Relaxed structures from a DFT study of interstitial N near the interface of amorphous Al2O3 on amorphous InGa3Zn2O8

They can include metastable forms and reference structures, such as a clean host or a free molecule. Learned potentials proposed many of the starting structures, and made any amorphous part.

A periodic cell (Al52Ga30In10NO158Zn20, charge +1, net moment 2 μB), relaxed in HSE06:
271
Lattice="11 0 0 0 11 0 0 0 25.3497" pbc="T T T"
O 7.862 9.315 0.249
In 2.474 3.881 0.303
O 0.368 10.026 0.274
Zn 7.2 0.151 0.539
Zn 3.617 0.77 0.653
N 9.129 5.584 0.656
O 5.699 7.116 0.763
Ga 5.553 5.153 0.923
Ga 3.51 7.323 0.949
Ga 9.609 9.139 0.993
O 5.771 3.121 1.124
O 3.699 5.44 1.058
O 1.626 7.858 1.211
O 8.245 5.954 1.423
In 0.203 6.333 1.373
O 8.828 3.206 1.631
O 0.246 1.168 1.67
O 2.969 2.369 1.652
Zn 10.771 3.043 1.65
O 3.388 10.21 1.726
Zn 1.539 9.854 1.838
O 6.255 0.363 2.197
O 9.016 10.522 2.199
O 0.641 4.567 2.434
O 9.98 7.827 2.415
Ga 6.04 2.111 2.603
O 4.038 7.844 2.685
O 5.998 5.376 2.784
Ga 10.323 0.454 3.098
Zn 8.133 4.165 3.158
Ga 5.712 7.208 3.155
O 7.277 8.088 3.198
Ga 2.823 2.087 3.431
Ga 3.917 9.952 3.445
In 7.295 10.101 3.506
O 0.507 9.981 3.565
O 4.659 2.559 3.844
O 7.292 2.523 3.883
O 1.092 6.802 3.872
Ga 10.988 8.241 3.936
Zn 4.75 4.579 3.95
Zn 8.632 7.053 3.969
O 2.916 0.431 4.111
Ga 1.285 4.865 4.127
O 10.069 1.802 4.319
Zn 2.971 7.161 4.257
O 5.442 9.875 4.443
O 1.774 2.999 4.583
O 8.588 5.301 4.576
O 3.115 5.227 4.716
O 2.984 8.976 4.949
O 5.121 7.232 5.038
O 8.593 10.733 4.999
Ga 8.34 1.612 5.145
Zn 1.696 10.46 5.155
O 9.88 7.995 5.395
Ga 5.435 2.465 5.573
O 5.867 4.256 5.665
Zn 10.723 2.918 5.831
O 0.528 4.723 5.845
Ga 4.631 8.867 5.922
O 6.661 1.226 6.093
Zn 4.785 5.92 6.367
O 8.788 2.857 6.511
In 7.735 4.889 6.479
In 2.435 3.858 6.554
Zn 10.729 6.327 6.63
In 9.128 9.602 6.684
O 0.586 10.267 6.665
O 4.016 2.425 6.754
O 4.519 10.459 6.97
O 7.094 9.207 7.211
Ga 6.293 10.843 7.282
O 1.357 7.074 7.397
O 0.952 2.47 7.46
O 9.191 5.804 7.56
O 6.26 6.093 7.633
O 3.65 5.099 7.733
O 4.209 8.066 7.73
Zn 1.45 0.585 7.817
Ga 0.892 8.748 7.775
O 8.937 0.236 8.119
In 8.051 2.158 8.448
O 10.118 8.723 8.35
Ga 4.456 1.911 8.457
Ga 3.859 9.8 8.641
O 6.132 1.127 8.678
Zn 2.893 6.72 8.679
O 7.114 4.001 8.765
In 6.167 7.859 8.782
O 3.152 0.742 8.901
Ga 5.394 4.853 8.874
O 2.031 9.554 8.907
Ga 0.366 2.753 9.232
Zn 8.83 5.083 9.289
O 9.623 3.199 9.525
O 0.275 0.891 9.726
O 4.521 3.298 9.655
O 5.434 9.676 9.653
O 1.627 3.96 9.826
Ga 9.489 7.885 9.844
Ga 9.607 10.972 9.84
O 4.857 6.3 9.952
O 7.768 7.329 9.967
Zn 1.964 0.087 10.402
O 10.051 6.241 10.412
Zn 6.271 0.216 10.557
O 8.201 1.006 10.577
O 2.099 6.942 10.588
Ga 3.1 3.348 10.825
O 9.826 9.451 10.924
In 0.763 5.423 11.157
O 2.982 9.806 11.359
O 2.459 1.773 11.554
In 9.138 2.577 11.676
Zn 7.862 6.322 11.734
Ga 4.462 6.354 11.759
Ga 2.215 8.275 11.89
O 10.968 3.55 11.959
O 3.564 4.668 12.034
O 5.325 1.001 12.071
O 8.184 4.436 12.119
O 6.092 6.895 12.409
Zn 3.706 0.111 12.583
O 10.32 1.103 12.819
Ga 1.108 1.542 12.844
Ga 9.873 9.07 12.783
O 8.502 7.845 12.939
O 3.501 7.444 12.971
O 0.64 8.301 12.971
O 0.658 5.62 13.265
Ga 6.196 1.843 13.412
O 1.982 0.062 13.544
Ga 6.747 8.232 13.535
O 8.041 2.096 13.613
O 6.001 3.651 13.675
Al 0.062 4.042 13.676
Zn 4.129 4.135 13.769
Al 7.825 4.079 13.82
O 6.562 10.021 13.784
O 1.295 2.859 14.076
Al 0.727 7.031 14.25
O 9.726 10.02 14.355
Ga 9.454 0.942 14.568
O 9.555 4.026 14.581
O 7.514 5.588 14.788
Al 3.755 7.477 14.824
O 4.232 5.692 15.021
O 5.539 1.346 15.119
O 5.805 7.598 15.091
O 3.378 9.281 15.079
Al 2.013 10.453 15.178
O 2.105 6.763 15.255
O 10.339 7.26 15.271
Al 6.498 10.828 15.319
O 3.318 3.417 15.497
Al 5.903 5.775 15.63
Al 8.792 6.47 15.73
Al 9.966 8.977 15.819
O 8.103 0.341 15.901
O 10.558 1.896 15.874
Al 1.462 2.502 15.85
Al 2.576 5.108 15.88
O 2.297 0.949 16.046
O 0.872 4.266 16.133
O 8.315 8.21 16.077
O 0.658 9.64 16.053
Al 4.822 2.686 16.163
Al 9.89 3.564 16.392
O 5.867 4.109 16.488
O 5.767 9.79 16.515
Al 6.635 8.206 16.722
Al 4.099 9.345 16.719
O 8.177 2.846 16.931
O 9.061 5.167 16.925
O 4.108 7.632 16.976
O 6.773 6.361 17.167
Al 7.405 4.389 17.349
Al 8.075 1.188 17.467
O 4.377 1.904 17.638
O 2.71 5.301 17.614
O 2.915 10.165 17.607
O 1.617 2.515 17.809
Al 1.157 9.586 17.801
Al 2.74 0.992 17.91
Al 2.961 6.971 18.134
O 10.377 3.449 18.244
Al 1.264 4.335 18.23
O 1.493 7.923 18.247
O 10.315 9.088 18.23
O 6.641 0.595 18.326
O 6.951 8.524 18.446
O 9.457 0.8 18.5
O 0.982 0.192 18.613
Al 0.018 1.797 18.577
O 0.209 5.711 18.635
Al 7.358 6.828 18.911
Al 9.567 5.037 18.999
Al 10.847 7.419 19.005
O 7.615 4.722 19.078
O 9.086 6.829 19.118
Al 5.206 1.502 19.169
Al 6.487 10.039 19.371
Al 9.566 10.243 19.381
O 3.494 0.876 19.647
O 4.834 9.326 19.627
O 3.606 6.796 19.744
O 1.997 4.24 20.003
O 6.016 2.874 20.088
O 6.081 6.416 20.064
O 8.059 10.035 20.236
O 0.558 1.888 20.291
Al 1.087 0.137 20.494
Al 6.222 4.672 20.459
O 5.794 0.413 20.608
Al 5.018 7.803 20.603
O 2.188 9.707 20.589
Al 3.055 5.476 20.744
O 0.269 7.462 20.732
Al 3.867 10.414 20.664
O 9.847 4.714 20.774
O 10.527 10.344 20.819
Al 1.445 3.051 21.201
O 4.483 4.597 21.348
Al 6.598 1.776 21.41
Al 1.841 8.126 21.541
Al 0.22 5.79 21.587
O 6.354 8.525 21.612
O 8.298 2.181 21.865
O 1.987 6.266 21.883
O 3.725 8.209 21.863
Al 7.742 9.465 21.884
Al 8.843 3.934 21.993
O 7.266 4.789 21.973
O 2.83 2.41 22.148
O 1.142 0.363 22.289
O 0.675 4.05 22.385
O 4.014 10.896 22.49
Al 4.23 3.372 22.592
Al 10.757 10.155 22.608
O 9.236 8.995 22.729
O 5.71 2.409 22.806
O 7.213 10.975 22.869
Al 2.601 0.848 23.014
O 10.268 6.036 23.072
O 0.946 8.821 23.057
Al 8.515 1.208 23.376
Al 6.708 5.721 23.385
O 5.149 6.371 23.459
Al 4.33 7.875 23.45
Al 5.48 10.704 23.477
Al 9.46 7.46 23.631
O 9.304 3.725 23.731
O 10.051 0.473 23.832
Al 0.012 4.338 23.974
O 7.747 7.043 23.99
O 5.509 9.073 24.155
O 4.086 3.416 24.355
O 3.015 8.025 24.618
O 2.174 0.786 24.687
Al 5.722 2.564 24.694
O 6.692 4.498 24.743
O 7.62 1.862 24.787
Al 1.188 8.478 24.805
O 5.279 0.777 24.891
O 0.441 2.817 25.036
Al 6.713 8.091 25.041
O 1.037 5.3 25.071
O 10.39 7.842 25.096
Al 0.433 0.924 25.179
Ga 8.3 3.612 25.301

A periodic cell (Al52Ga30In10NO158Zn20, charge +1), relaxed in HSE06:
271
Lattice="11 0 0 0 11 0 0 0 25.3497" pbc="T T T"
O 7.84 9.341 0.219
In 2.539 3.924 0.294
O 0.314 9.981 0.259
Zn 7.18 0.177 0.552
Zn 3.608 0.77 0.654
O 5.646 7.173 0.69
N 9.05 5.448 0.802
Ga 3.511 7.346 0.945
Ga 5.603 5.24 0.979
Ga 9.578 9.155 0.958
O 3.72 5.47 1.05
O 5.811 3.197 1.154
O 1.586 7.828 1.192
O 8.103 5.931 1.404
In 0.159 6.298 1.378
O 9.064 3.294 1.55
Zn 10.999 3.006 1.56
O 0.267 1.11 1.651
O 2.962 2.385 1.655
O 3.326 10.223 1.733
Zn 1.481 9.824 1.849
O 6.225 0.399 2.209
O 8.971 10.55 2.172
O 0.702 4.55 2.439
O 9.898 7.827 2.404
Ga 6.033 2.156 2.616
O 3.956 7.884 2.709
O 5.909 5.53 2.837
Ga 10.278 0.475 3.082
O 7.204 8.118 3.199
Ga 5.604 7.312 3.301
Ga 2.819 2.106 3.443
Zn 8.71 3.723 3.363
Zn 8.455 6.737 3.376
Ga 3.864 9.969 3.451
In 7.269 10.124 3.517
O 0.416 9.967 3.563
O 7.325 2.464 3.876
O 4.655 2.589 3.865
O 0.994 6.807 3.857
Zn 4.738 4.612 3.967
Ga 10.833 8.222 3.983
O 2.867 0.446 4.117
Ga 1.276 4.878 4.146
O 9.985 1.929 4.233
Zn 2.856 7.201 4.274
O 5.4 9.867 4.434
O 8.706 5.245 4.469
O 1.772 3.012 4.607
O 3.092 5.274 4.732
O 2.936 9 4.979
O 8.631 10.741 4.983
O 5.069 7.282 5.124
Zn 1.619 10.46 5.134
Ga 8.299 1.57 5.214
Ga 5.415 2.481 5.602
O 9.995 8.055 5.579
O 5.883 4.269 5.664
Zn 10.702 2.945 5.874
O 0.517 4.745 5.862
Ga 4.572 8.912 5.963
O 6.62 1.206 6.098
In 7.751 4.948 6.39
Zn 4.765 5.932 6.407
O 8.767 2.865 6.511
In 2.414 3.892 6.584
Zn 10.718 6.386 6.604
In 9.113 9.608 6.714
O 0.578 10.33 6.695
O 4.004 2.46 6.78
O 4.506 10.489 7.006
O 7.086 9.223 7.233
Ga 6.282 10.853 7.35
O 0.937 2.495 7.473
O 9.187 5.784 7.526
O 1.329 7.106 7.454
O 6.268 6.095 7.636
Zn 1.479 0.618 7.824
O 3.633 5.123 7.76
O 4.196 8.093 7.775
Ga 0.861 8.791 7.784
O 8.897 0.278 8.108
Ga 4.447 1.942 8.484
In 8.045 2.204 8.493
O 10.112 8.843 8.455
O 6.127 1.172 8.699
Zn 2.869 6.751 8.702
Ga 3.849 9.819 8.686
In 6.168 7.869 8.792
O 3.15 0.771 8.931
O 7.112 4.028 8.854
Ga 5.409 4.873 8.907
O 2.019 9.583 8.918
Ga 0.357 2.77 9.251
Zn 8.804 5.132 9.279
O 9.624 3.235 9.541
O 5.46 9.713 9.65
O 0.26 0.908 9.736
O 4.513 3.328 9.676
O 1.621 3.977 9.838
Ga 9.605 10.961 9.817
Ga 9.492 7.923 9.91
O 4.869 6.326 9.968
O 7.775 7.33 9.973
Zn 1.938 0.095 10.414
O 10.057 6.26 10.406
Zn 6.291 0.241 10.577
O 8.212 1.019 10.577
O 2.104 6.956 10.617
Ga 3.09 3.37 10.841
O 9.802 9.485 10.985
In 0.756 5.441 11.17
O 2.99 9.819 11.353
O 2.456 1.79 11.562
In 9.144 2.584 11.689
Zn 7.864 6.325 11.752
Ga 4.463 6.374 11.772
Ga 2.217 8.296 11.912
O 10.976 3.557 11.974
O 3.562 4.69 12.048
O 5.331 1.023 12.078
O 8.2 4.448 12.141
O 6.098 6.906 12.423
Zn 3.708 0.137 12.571
O 10.321 1.109 12.846
Ga 9.872 9.095 12.84
Ga 1.106 1.558 12.854
O 3.512 7.469 12.983
O 8.515 7.847 12.965
O 0.646 8.324 12.997
O 0.643 5.644 13.28
Ga 6.202 1.858 13.423
O 1.991 0.075 13.539
O 8.045 2.11 13.625
Ga 6.758 8.24 13.55
O 6.006 3.665 13.687
Al 0.065 4.059 13.689
Zn 4.137 4.147 13.774
Al 7.832 4.086 13.836
O 6.576 10.032 13.788
O 1.299 2.875 14.086
Al 0.727 7.052 14.273
O 9.736 10.026 14.42
Ga 9.463 0.946 14.593
O 9.561 4.034 14.598
O 7.522 5.595 14.803
Al 3.766 7.494 14.834
O 4.239 5.705 15.025
O 5.539 1.354 15.124
O 5.81 7.607 15.101
O 3.401 9.301 15.084
Al 2.034 10.467 15.171
O 2.116 6.779 15.261
O 10.355 7.274 15.316
Al 6.503 10.838 15.322
O 3.325 3.43 15.501
Al 5.907 5.784 15.636
Al 8.801 6.484 15.739
O 8.098 0.364 15.911
O 10.569 1.907 15.895
Al 1.474 2.515 15.856
Al 2.588 5.124 15.882
Al 9.985 8.987 15.909
O 2.312 0.962 16.045
O 0.7 9.642 16.049
O 0.886 4.28 16.144
O 8.314 8.213 16.091
Al 4.826 2.696 16.166
Al 9.89 3.572 16.401
O 5.868 4.118 16.492
O 5.782 9.799 16.523
Al 6.64 8.21 16.732
Al 4.114 9.361 16.725
O 8.176 2.863 16.939
O 9.064 5.179 16.938
O 4.11 7.648 16.981
O 6.766 6.365 17.18
Al 7.403 4.406 17.354
Al 8.066 1.207 17.474
O 4.383 1.92 17.645
O 2.722 5.318 17.616
O 2.936 10.185 17.617
O 1.626 2.523 17.81
Al 1.189 9.602 17.787
Al 2.753 1.008 17.909
Al 2.966 6.985 18.14
O 10.294 9.097 18.148
O 10.386 3.459 18.241
Al 1.273 4.348 18.217
O 6.638 0.605 18.331
O 1.496 7.943 18.256
O 9.459 0.812 18.488
O 6.953 8.528 18.457
O 0.978 0.195 18.601
Al 0.021 1.804 18.56
O 0.217 5.723 18.62
Al 7.359 6.833 18.921
Al 9.573 5.049 18.982
Al 10.85 7.425 18.987
O 7.616 4.735 19.084
O 9.092 6.843 19.112
Al 5.208 1.51 19.175
Al 9.566 10.248 19.348
Al 6.484 10.043 19.375
O 4.826 9.334 19.615
O 3.494 0.889 19.651
O 3.61 6.805 19.75
O 2.012 4.247 19.988
O 6.024 2.875 20.093
O 6.081 6.422 20.076
O 8.068 10.065 20.221
O 0.561 1.89 20.279
Al 1.082 0.141 20.48
Al 6.225 4.674 20.46
O 5.794 0.415 20.61
Al 5.019 7.816 20.603
O 2.184 9.719 20.58
Al 3.061 5.482 20.746
O 0.267 7.472 20.716
Al 3.867 10.418 20.663
O 9.86 4.722 20.752
O 10.532 10.324 20.787
Al 1.462 3.052 21.174
O 4.483 4.588 21.347
Al 6.614 1.771 21.41
Al 1.836 8.137 21.527
Al 0.22 5.799 21.574
O 6.364 8.559 21.582
O 8.309 2.198 21.849
O 1.986 6.282 21.875
O 3.716 8.248 21.851
Al 7.737 9.51 21.87
Al 8.855 3.952 21.971
O 7.275 4.8 21.969
O 2.824 2.402 22.15
O 1.123 0.36 22.279
O 0.701 4.063 22.351
O 4.013 10.918 22.483
Al 4.237 3.351 22.579
Al 10.742 10.151 22.584
O 9.221 9.008 22.715
O 5.722 2.402 22.807
O 7.219 0.024 22.861
Al 2.586 0.836 23.008
O 10.239 6.029 23.041
O 0.916 8.807 23.052
Al 8.53 1.265 23.386
Al 6.688 5.738 23.365
O 5.145 6.421 23.388
Al 4.311 7.915 23.442
Al 5.48 10.77 23.472
Al 9.445 7.463 23.591
O 9.347 3.676 23.695
O 10.045 0.469 23.823
Al 0.055 4.263 23.947
O 7.742 7.043 23.996
O 5.494 9.125 24.119
O 4.099 3.42 24.342
O 2.996 8.039 24.613
O 2.177 0.695 24.68
Al 5.75 2.622 24.709
O 6.673 4.51 24.712
O 7.636 1.912 24.812
Al 1.16 8.446 24.799
O 5.291 0.822 24.91
O 0.517 2.751 24.966
Al 6.687 8.132 24.993
Al 0.436 0.868 25.145
O 1.008 5.252 25.074
O 10.335 7.786 25.096
Ga 8.325 3.691 25.262

A periodic cell (Al52Ga30In10NO158Zn20, net moment 1 μB), relaxed in HSE06:
271
Lattice="11 0 0 0 11 0 0 0 25.3497" pbc="T T T"
O 7.872 9.355 0.206
In 2.575 3.946 0.328
O 0.325 9.972 0.269
Zn 7.391 0.252 0.627
Zn 3.618 0.759 0.653
N 9.091 5.388 0.694
O 5.648 7.199 0.686
Ga 9.596 9.139 0.933
Ga 5.718 5.271 1.013
Ga 3.521 7.32 0.956
O 3.786 5.462 1.073
O 5.833 3.223 1.179
In 0.066 6.254 1.247
O 1.569 7.769 1.175
O 8.03 5.755 1.418
O 8.964 2.941 1.603
Zn 10.922 2.983 1.593
O 0.331 1.089 1.691
O 2.982 2.38 1.652
O 3.309 10.22 1.748
Zn 1.478 9.761 1.863
O 8.968 10.563 2.144
O 6.256 0.406 2.196
O 0.689 4.551 2.392
O 9.872 7.815 2.359
Ga 6.033 2.153 2.617
O 3.927 7.881 2.732
O 5.892 5.566 2.893
Ga 10.284 0.464 3.07
Zn 8.578 3.786 3.239
Zn 8.372 6.66 3.162
O 7.181 8.12 3.227
Ga 2.792 2.087 3.43
Ga 5.573 7.337 3.361
Ga 3.831 9.967 3.468
In 7.247 10.118 3.515
O 0.381 9.916 3.555
O 7.271 2.492 3.939
O 4.634 2.579 3.859
Zn 4.684 4.601 3.931
O 0.959 6.797 3.907
Ga 10.76 8.176 3.966
O 2.825 0.437 4.131
Ga 1.233 4.881 4.113
O 10.006 1.841 4.293
Zn 2.813 7.202 4.291
O 8.697 5.254 4.404
O 5.371 9.869 4.441
O 1.748 3.016 4.579
O 3.062 5.269 4.725
O 2.908 8.998 5.005
O 8.574 10.722 4.995
Zn 1.558 10.432 5.115
Ga 8.305 1.571 5.21
O 5.043 7.295 5.172
Ga 5.441 2.494 5.576
O 10.002 8.065 5.609
O 5.871 4.291 5.655
Zn 10.704 2.928 5.848
O 0.499 4.734 5.851
Ga 4.541 8.921 5.985
O 6.627 1.221 6.131
In 7.767 4.967 6.302
Zn 4.773 5.906 6.414
O 8.755 2.886 6.509
In 2.413 3.896 6.546
Zn 10.712 6.379 6.587
In 9.093 9.606 6.713
O 0.554 10.334 6.704
O 4.015 2.47 6.759
O 4.503 10.491 7.028
O 7.073 9.219 7.259
Ga 6.283 10.858 7.358
O 0.944 2.491 7.461
O 9.162 5.789 7.501
O 1.296 7.104 7.486
O 6.272 6.072 7.655
Zn 1.491 0.618 7.802
O 3.613 5.122 7.758
O 4.178 8.096 7.804
Ga 0.837 8.796 7.788
O 8.871 0.287 8.101
Ga 4.437 1.944 8.463
In 8.03 2.219 8.478
O 10.092 8.879 8.483
O 6.114 1.174 8.712
Zn 2.854 6.742 8.7
Ga 3.842 9.819 8.707
In 6.153 7.862 8.794
O 3.14 0.777 8.931
Ga 5.412 4.866 8.927
O 2.005 9.59 8.914
O 7.102 4.017 8.962
Ga 0.35 2.763 9.229
Zn 8.777 5.133 9.251
O 9.623 3.233 9.533
O 0.244 0.905 9.732
O 4.49 3.324 9.667
O 5.447 9.707 9.675
O 1.603 3.969 9.847
Ga 9.595 10.949 9.8
Ga 9.476 7.927 9.922
O 4.857 6.32 9.979
O 7.758 7.341 9.989
Zn 1.915 0.089 10.403
O 10.035 6.254 10.394
Zn 6.29 0.244 10.575
O 8.211 1.008 10.581
O 2.084 6.945 10.625
Ga 3.077 3.362 10.838
O 9.793 9.485 11.002
In 0.73 5.431 11.167
O 2.969 9.814 11.349
O 2.45 1.778 11.564
In 9.14 2.577 11.679
Zn 7.86 6.311 11.749
Ga 4.461 6.364 11.78
Ga 2.208 8.286 11.914
O 10.966 3.55 11.985
O 5.33 1.014 12.086
O 3.562 4.676 12.052
O 8.203 4.441 12.153
O 6.097 6.888 12.437
Zn 3.699 0.136 12.555
O 10.319 1.097 12.853
Ga 1.103 1.543 12.858
Ga 9.868 9.091 12.852
O 3.511 7.466 12.984
O 8.517 7.833 12.975
O 0.642 8.317 13.006
O 0.634 5.638 13.283
Ga 6.204 1.843 13.43
O 1.995 0.064 13.545
O 8.046 2.099 13.63
Ga 6.762 8.226 13.559
O 6.008 3.651 13.696
Al 0.066 4.049 13.698
Zn 4.139 4.134 13.776
Al 7.834 4.074 13.843
O 6.584 10.018 13.796
O 1.305 2.864 14.084
Al 0.725 7.044 14.279
O 9.736 10.014 14.438
Ga 9.463 0.935 14.598
O 9.561 4.022 14.606
O 7.524 5.584 14.809
Al 3.77 7.487 14.837
O 4.241 5.696 15.025
O 5.542 1.34 15.131
O 5.813 7.596 15.11
O 3.415 9.291 15.092
Al 2.049 10.458 15.178
O 2.119 6.77 15.259
O 10.359 7.263 15.331
Al 6.507 10.824 15.331
O 3.33 3.42 15.503
Al 5.909 5.774 15.642
Al 8.803 6.473 15.746
O 8.098 0.358 15.917
O 10.574 1.899 15.894
Al 1.479 2.509 15.855
Al 2.59 5.115 15.881
Al 9.991 8.976 15.934
O 2.319 0.958 16.044
O 0.713 9.63 16.046
O 0.892 4.273 16.13
O 8.316 8.2 16.099
Al 4.83 2.684 16.171
Al 9.887 3.558 16.404
O 5.869 4.108 16.495
O 5.791 9.782 16.53
Al 6.648 8.196 16.748
Al 4.125 9.345 16.741
O 8.175 2.851 16.947
O 9.063 5.166 16.941
O 4.109 7.632 16.988
O 6.767 6.352 17.186
Al 7.401 4.396 17.362
Al 8.06 1.194 17.486
O 4.389 1.91 17.649
O 2.724 5.306 17.615
O 2.939 10.18 17.608
O 1.633 2.519 17.806
Al 1.198 9.595 17.784
Al 2.758 1.002 17.913
Al 2.965 6.972 18.148
O 10.293 9.091 18.129
O 10.395 3.451 18.234
Al 1.277 4.339 18.223
O 6.639 0.585 18.338
O 1.498 7.937 18.257
O 9.471 0.808 18.478
O 6.958 8.508 18.472
O 0.984 0.186 18.594
Al 0.028 1.796 18.557
O 0.219 5.719 18.596
Al 7.359 6.812 18.939
Al 9.579 5.041 18.977
Al 10.854 7.414 18.989
O 7.619 4.73 19.088
O 9.096 6.835 19.11
Al 5.215 1.495 19.183
Al 9.58 10.248 19.343
Al 6.482 10.009 19.413
O 4.804 9.318 19.588
O 3.487 0.882 19.652
O 3.598 6.793 19.759
O 2.009 4.243 19.992
O 6.034 2.849 20.103
O 6.071 6.401 20.08
O 8.086 10.094 20.216
O 0.572 1.879 20.269
Al 1.101 0.131 20.478
Al 6.225 4.65 20.48
O 5.774 0.388 20.605
Al 5.017 7.809 20.596
O 2.198 9.709 20.577
O 9.879 4.707 20.731
O 0.278 7.454 20.713
Al 3.885 10.413 20.671
Al 3.061 5.471 20.765
O 10.553 10.308 20.777
Al 1.469 3.036 21.175
O 4.482 4.569 21.348
Al 6.632 1.724 21.431
Al 1.846 8.13 21.529
O 6.385 8.602 21.497
Al 0.214 5.782 21.589
O 8.324 2.212 21.803
O 1.982 6.27 21.892
O 3.728 8.243 21.853
Al 7.747 9.547 21.872
Al 8.871 3.967 21.974
O 7.288 4.807 21.971
O 2.828 2.394 22.153
O 1.134 0.36 22.271
O 0.691 4.036 22.35
O 4.026 10.914 22.492
Al 4.245 3.337 22.59
Al 10.748 10.15 22.586
O 9.224 9.006 22.704
O 7.224 0.08 22.823
O 5.73 2.396 22.804
Al 2.595 0.825 23.014
O 10.158 5.984 23.005
O 0.94 8.813 23.041
Al 8.591 1.37 23.385
Al 6.691 5.724 23.383
O 5.153 6.425 23.357
Al 4.331 7.925 23.449
Al 5.499 10.811 23.503
Al 9.421 7.444 23.578
O 9.355 3.542 23.682
O 10.057 0.466 23.825
Al 0.062 4.153 23.96
O 7.72 7.061 23.984
O 5.529 9.138 24.089
O 4.104 3.424 24.345
O 3.019 8.049 24.625
O 2.179 0.676 24.681
Al 5.771 2.642 24.723
O 6.687 4.475 24.694
O 7.634 1.903 24.81
Al 1.177 8.441 24.789
O 5.266 0.859 24.917
O 0.494 2.708 25.007
O 1.036 5.207 25.008
O 10.365 7.803 25.036
Al 6.704 8.154 25.004
Al 0.453 0.849 25.177
Ga 8.375 3.686 25.343
